Computed values

Crystal; Space group; Case; Theory; Remark; Result; expt.
BaLaGaO₄; P2₁2₁2₁, #19; -; GGA-PBEsol; -; "computed widest gap in the density of states around E_F 3.807 eV; computed energy of the lowest unoccupied state relative to the highest occupied state 3.807 eV"; -
Ga5As2Sb3; -; (100) film, about 8 Å thick ({110} on the underlying cubic axes), with P for the outermost As; GGA-PBEsol; -; "mean nearest-neighbor separation 2.483 angstrom; separation of the outermost nuclei along the surface normal 7.110 angstrom; distance from a substituted site to the nearest host atom in the film 2.339 angstrom"; -
antimony telluride; Pnma, #62; two-dimensional (2D) nanosheet, layer number N = 1; r²SCAN+D3(BJ); -; electron affinity χ 3.97 eV; -
FeB; Cmcm; (001) surface, 8.8 Å film; GGA-PBE; -; electron work function 4.96 eV; FeB (Pnma): work function 3.6 eV
CuBiTeSe; Pmc2₁, #26; (010) slab, slab thickness = 4.4 Å; GGA-PBE; -; E_vac − E_VBM 4.58 eV; -
alpha-cadmium diphosphide; -; (010) slab, slab thickness = 5.5 Å; GGA-PBE; -; electron affinity χ 3.60 eV; -
Sb₂SeTe₂; R3m, #160; two-dimensional (2D) nanosheet, layer number N = 1; PBE+D3; doubtful; E_vac − E_VBM 4.90 eV; -
magnesium metasilicate; C2/m, #12; (100) slab, slab thickness = 20.8 Å; PBE+D3(BJ); -; E_vac − E_VBM 6.53 eV; -